DFT results

Within HSE06, Ag2 Mg1 Mo1 Se4 (I-4, No. 82) (remark: not the ground state; doubtful) is found to have an electron band mass of 0.63 m0.